a-In-Zn-O (cation ratio In:Zn = 1:5), Zn atom (bonded to 4 O; 3.77 Å from the defect) at interstitial H (charge -1; as H on metal; nearest metals Zn at 1.7 Å, Zn at 1.7 Å, Zn at 2.1 Å, Zn at 2.6 Å and In at 3.1 Å) / r²SCAN (remark: not checked against measurements; a learned potential made the glass; usually not the lowest form at this charge; without the cell's charged background, about 0.2 eV higher per unit of positive charge; with the core hole its sign may differ) / initial-state Zn 1s core-level binding energy shift relative to the Zn average in the defect-free film -0.16 eV / initial-state Zn 1s core-level binding energy shift relative to the same atom in the defect-free structure -0.37 eV
interstitial Hf in amorphous InGaZnO4, charge state +4, E_F at midgap, averaged over the lowest-energy site of each cell / DD-PBE0 on r2SCAN geometries (remark: not checked against measurements; a learned potential made the glass) / E_sol vs. isolated Hf atom -15.80 eV
bare β-Si3N4(0001), reaction ZrCl4 → ZrCl3* + Cl* (dissociative adsorption), 1.50 nm² cell / transition-state theory on RPBE//r2SCAN+rVV10 (remark: r2SCAN+rVV10 missed its lab check on barriers; a higher saddle may lie on the way; other bonds change too) / log10 of the rate constant (s⁻¹) for reaction from the adsorbed state at 100 °C -14.0 / log10 of the rate constant (s⁻¹) for reaction from the adsorbed state at 200 °C -8.2 / log10 of the rate constant (s⁻¹) for reaction from the adsorbed state at 300 °C -4.4 / log10 of the rate constant (s⁻¹) for reaction from the adsorbed state at 400 °C -1.7
0.25 ML O(fcc)/Pt(111)-(2×2), C atom (in C8H10O2Ru; bonded to 3 H and C; one of 2 alike) of the adsorbed product of the step Ru(dmbd)(CO)3 → Ru(dmbd)(CO)2* + CO* (dmbd = 2,3-dimethylbutadiene), at a coverage of 0.94/nm² / r2SCAN ΔSCF on r2SCAN+rVV10 geometries (remark: its lab check passed, but had no case like this; the program warned about the relaxation's electronic state; the product may have lower forms) / E_B(C 1s) (E_F = 0, calibrated to one experimental line) 284.44 eV
aqueous-phase process [Ba(C2H7O7P2)(H2O)6]⁺ + H2O → [Ba(C2H6O7P2)(H2O)7] + H⁺, ligand, in any protonation state: 1-hydroxyethane-1,1-diphosphonate / ωB97M-V/SMD//B3LYP-D4 with no outer waters and a literature proton hydration energy (remark: this method missed its lab check; the method's mean absolute error on like measurements is 4.1 log units) / pKa (25 °C) 1.4 / standard Gibbs free energy of reaction at 25 °C 7.9 kJ/mol
diamond-cubic germanium, O_i migration, path: the lowest for long-range travel, charge 0 / r²SCAN / E_mig 2.01 eV
α-cristobalite SiO2(101) with 4.9 single silanols per nm², reaction Zn-O-H* + SiCl4 → Zn-O-SiCl3* + HCl (next cycle's ligand exchange; following O-H* + ZnMe2 → O-ZnMe* + CH4 and then O-ZnMe* + H2O → O-Zn(OH)* + CH4; the grafted Zn is bonded to one O and one OH of the surface), 1.63 nm² cell / r2SCAN+rVV10 (remark: not checked against measurements) / pre-reaction adsorption energy (negative = energetically favorable) -0.47 eV / reaction energy at the best site found, after byproduct desorption and relative to the separated reactants -0.71 eV
fluorinated (0001)-oriented alpha-phase Al2O3, fluorine areal density 15.3×10¹⁴ cm⁻², ligand transfer F* + SiCl(CH3)3 → Cl* + SiF(CH3)3, which hands Cl to a top Al atom (originally bonded to 3 O and 3 F), 1.37 nm^2 surface supercell / HSE06-D3(BJ)//r2SCAN+rVV10 (remark: not checked against measurements; a surface atom is also pulled from its site; the product has a lower form) / energy of reaction between the separated reactants and the separated products 2.40 eV / desorption energy of the gaseous reaction product 1.00 eV
Ga7AlAs8 in F-43m, no. 216, Ag-on-Al substitution, atomically ordered alloy, each species in equilibrium with its pure elemental phase / HSE06 (remark: not checked against measurements) / defect formation energy at mid-gap 2.67 eV / equilibrium charge state for a mid-gap Fermi level -1 e / defect formation energy of the 0 charge state for E_F at the valence band edge 3.04 eV / defect formation energy of the -1 charge state for E_F at the valence band edge 3.41 eV / defect formation energy of the -2 charge state for E_F at the valence band edge 4.27 eV
diamond cubic Si in Fd-3m, Bi on Si's site next to Pt on Si's site, charge 0, spin 1/2, about Cs symmetry, nucleus: Pt with 3 Si at 2.31 to 2.33 Å and 1 Bi at 2.65 Å, part of the defect and with the most spin / PBEsol on HSE06 geometries (remark: transition-metal guests' couplings missed their lab check; the ground state is unsure; much of the isotropic part may be the PAW potential's error; the orbital term is left out, and may be large) / ¹⁹⁵Pt isotropic hyperfine constant 1240 MHz
clean GaN(10-10), N atom (in C2H6N; bonded to 2 C, and to Ga of the surface) of reacted SiH(NMe2)3 (split into C4H13N2Si (on Ga and N) and C2H6N (on Ga)), at a coverage of 1.01/nm² / PBEsol ΔSCF on r2SCAN+rVV10 geometries (remark: not checked against measurements; other products may be lower) / ΔBE(N 1s) vs. N bonded to 2 C and Si in SiH(NMe2)3(g) -1.11 eV
V_O + 2F defect close to the orthorhombic Hf0.5Zr0.5O2(100)/amorphous SiO2 interface, offset 0.7 Å from interface no. 1 toward the interior of the orthorhombic Hf0.5Zr0.5O2 / HSE06 (remark: one site in one model; a lower state of another sort isn't counted; not checked against measurements) / binding energy (positive if bound) relative to 2 free F atoms (Fermi level at the VBM of orthorhombic Hf0.5Zr0.5O2) 2.12 eV / binding energy (positive if bound) relative to 2 free F atoms (Fermi level at mid-gap of orthorhombic Hf0.5Zr0.5O2) 7.69 eV
a-In–Ga–Zn–O with cation ratio In:Ga:Zn = 3:2:1, O atom (bonded to 2 In and 2 Ga; 3.62 Å from the defect) at an O vacancy (charge +2; the missing O was bonded to 3 In and 1 Zn; nearest metals In at 2.3 Å, In at 2.3 Å, Zn at 2.5 Å, In at 2.5 Å and Ga at 3.4 Å) / HSE06 on r2SCAN geometries (remark: such values missed their lab check; a learned potential made the glass; includes a lasting rearrangement of the glass) / NQCC C_Q for ¹⁷O -1.55 MHz
bare MgO(100), ordered monolayer of the thiol C10H5F17S (R-SH → RS* + H*, R = 1H,1H,2H,2H-perfluorodecyl, H* on a surface anion), 3.79 molecules per nm², 2 per cell / rev-vdW-DF2 (remark: this kind of calculation missed its lab check; such tilts were far too large; protons moved, so the layer isn't quite the equation's product) / mean θ_tilt (tail axis to surface normal) 24 degrees
wurtzite aluminium nitride in P6_3mc, no. 186, H-Hf pair (H_i–Hf_Al), charge +1, spin 1/2, about Cs symmetry, nucleus: N with 4 Al at 1.89 to 1.90 Å, 2.29 Å from the atom with the most spin / HSE06 (remark: this charge is never the stable one) / principal component of A(¹⁴N) with the smallest absolute value 4.66 MHz / ¹⁴N A-tensor eigenvalue of intermediate magnitude 4.73 MHz / largest-magnitude principal component of the nitrogen-14 hyperfine interaction 15.5 MHz / core polarisation term of the ¹⁴N isotropic HFCC -3.31 MHz
amorphous solid Ir60Ta15N25, quenched from the liquid, stationary atoms / LDA + Kubo-Greenwood on PBEsol geometries (remark: the same calculation in r2SCAN missed its lab check on glasses; its elements have begun to separate, so it may depend on the cell's size; a learned potential made the glass) / ρ_res 171 μΩ cm
short-circuited Ru(0001)/Hf0.5Zr0.5O2(111)/Ru(0001) capacitor with a polar Pca2_1 film, 6 cation planes thick, ordered alloy, hcp Ru strained to fit the film, abrupt single-domain model, polarization counted from cubic fluorite, with Hf in place of all the outermost cations at its top interface, polarized away from the top interface / r2SCAN+rVV10 (remark: the same calculation in HSE06 missed its lab check) / electron SBH at the interface on the tail side of the polarization vector 1.76 eV / electron barrier height for polarization directed toward the interface 2.04 eV / hole Schottky barrier height with polarization pointing away from the interface 2.83 eV / hole Schottky barrier height with polarization pointing toward the interface 2.55 eV
monoclinic hafnium dioxide in P2_1/c, no. 14, Mg-on-Hf substitution, charge +1, 1 unpaired electron, no free-carrier scattering, 1e20 defects/cm³, axes a < b < c / PBEsol (partly with r2SCAN force constants) + T-matrix and Boltzmann transport (remark: the same calculation in r2SCAN missed its lab check on dopants that give free carriers; the defect's scattering is probably a little low; leaves out scattering by the defect's spin or reorientation; the host's anharmonic force constants fit less well than usual; rough, as a distortion around the defect is nearly unstable) / κ_L along a at 300 K 8.21 W/(m·K) / κ_L along b at 300 K 8.66 W/(m·K) / lattice thermal conductivity κ_L along c* at 300 K 7.25 W/(m·K)
zinc-blende SiGe, Cd-on-Si substitution, an ordered alloy, charge -1, spin 1/2, about Cs symmetry, nucleus: Ge with 4 Si at 2.39 to 2.40 Å, 3.79 Å from the atom with the most spin / HSE06 (remark: sensitive to the k-mesh; the isotropic part lacks core polarization) / a_iso(⁷³Ge) -6.55 MHz / ⁷³Ge axial hyperfine parameter b (defined by A∥ = a + 2b) -2.06 MHz
Sb substituting for Si at the coincidence interface of C54 TiSi2(001) with bcc Ta(110), one solute atom per 1.18 nm², matched at 6:15 surface cells, rotated by 10.7°, Ta strained by 1.6% and 0.2%, with a the shortest axis and c the longest / r²SCAN (remark: not checked against measurements; an idealized interface, with no sites tried inside the Ta) / minimum segregation energy over all sites, relative to a substitutional site in bulk TiSi2 (negative if bound) -0.71 eV
Rh (metallic rhodium) in Fm-3m, no. 225, under [221] uniaxial tensile stress / RPBE (remark: not checked against measurements; in r2SCAN an instability sets in before the peak) / engineering strain corresponding to the ideal tensile strength 10 %
transition state 2 along the aqueous HF2⁻ + NH4⁺ pathway cleaving Si-N in Si(NH2)3-NH2, a cluster representing silicon nitride, 3 further explicit waters, etchant at 1 mol/L, its parts already together, associative path; at this point: H transfer / ωB97M-V/SMD//B3LYP-D4 / Wiberg bond index of the Si–N bond to the leaving group 0.76 / partial charge on the leaving nitrogen from intrinsic atomic orbital analysis -1.01 e
clean GaSb(110), etch step (*Sb)2(*SbBr)GaBr → the surface without it + GaBr(g) (GaBr leaving; once the site has reacted with 1 Br2), 1.58 nm^2 surface supercell / r2SCAN+rVV10 / ΔE_ZPE for the reaction to the separated products -0.04 eV
layered hexagonal AlN co-doped with 25 cat% Sr and 25 cat% Ti, held flat, cell and ions relaxed to zero stress, single Al24Sr12Ti12N48 SQS cell / r²SCAN (remark: not checked against measurements) / ΔE vs. wurtzite (B4) 266.4 meV per formula unit
HfF4(-111), reaction HfH3* + F* + SiH4(g) → HfH4* + SiH3F(g) at a top Hf atom (originally bonded to 6 F), 1.78 nm^2 surface supercell / ωB97M-V//r2SCAN+rVV10 (remark: not checked against measurements) / ΔE of ligand uptake 1.07 eV
Tb-doped polar orthorhombic ZrO2 (Pca2₁) with Tb on 18.8% of cation sites and charge-compensating vacancies on 4.69% of O sites, zero stress, single Zr26Tb6O61 SQS, single domain, axis 1 ∥ long axis, axis 3 ∥ P (fluorite reference) / r2SCAN+rVV10 (remark: not checked against measurements; the polar phase is strongly distorted; a more distorted form of the stress-free polar phase is lower) / stiffness matrix element C44 65 GPa / stiffness matrix element C55 56 GPa / stiffness matrix element C66 73 GPa
lateral Co transport along the coincidence interface of the (111) face of Cu with the Si-terminated (111) face of 3C-SiC, 13:9 surface unit cells, twist angle 13.9°, in-plane strain in SiC of -1.4% and -1.4% / PBEsol (remark: the same calculation in r2SCAN missed its lab check; an idealized interface) / diffusion barrier of the Co_CuV_Cu pair along [-101] 1.08 eV / diffusion barrier of the Co_CuV_Cu pair along [1-21] 1.08 eV / E_m of the Co interstitial/interstitialcy along [-101] 1.52 eV / E_m of the Co interstitial/interstitialcy along [1-21] 1.52 eV
a-Ga-Zn-O (cation ratio Ga:Zn = 5:1), O atom (bonded to 3 Ga; 3.15 Å from the defect) at interstitial H (charge +1; as a hydroxyl; nearest metals Ga at 2.4 Å, Ga at 2.5 Å, Ga at 2.5 Å, Zn at 3.0 Å and Ga at 3.1 Å) / LAK on r2SCAN geometries (remark: such values missed their lab check; a learned potential made the glass) / NQCC C_Q for ¹⁷O 6.11 MHz
tetragonal strontium titanium oxide in I4/mcm, no. 140, Re-on-Ti substitution, N↑ − N↓ equivalent to 0 μB at q = +3 and 1 μB at q = +2 / r²SCAN (remark: depends on the cell's size; may include a distortion of the host itself; this method missed its lab check) / (+3/+2) charge transition level above the VBM 1.61 eV / (+3/+2) charge transition level below the CBM 0.69 eV
a free-standing (110) film of 6 cation layers cut from rutile (P42/mnm) TiO2, 2×1 cell, bare, doped with 1 Be for Ti and 1 O vacancy per 38 Å² cell, dopants in the outermost cation layer / LDA on r2SCAN+rVV10 geometries (remark: the same calculation in r2SCAN+rVV10 missed its lab check) / energy change on moving Be from the film's middle to the site, negative if favorable -0.775 eV per Be
zinc-blende indium monophosphide, P-Mg pair (P_In–Mg_In), charge -1, atom: P with 3 P at 2.21 to 2.26 Å, part of the defect / PBEsol ΔSCF on r2SCAN geometries (remark: such values missed their lab check, which had only other elements; one k-point can split like atoms by about 0.3 eV) / P 2p core-level binding energy shift from the defect-free crystal 1.24 eV
α-AlF3 (11-20), ligand transfer F* + Al(CH3)3 → CH3* + AlF(CH3)2, which hands CH3 to a top Al atom (originally bonded to 5 F), 1.39 nm^2 surface supercell / r2SCAN+rVV10 (remark: not checked against measurements) / E(most strongly bound state found) − E(separated reactants) -2.79 eV / reaction energy from the deepest bound state found to the separated products 2.49 eV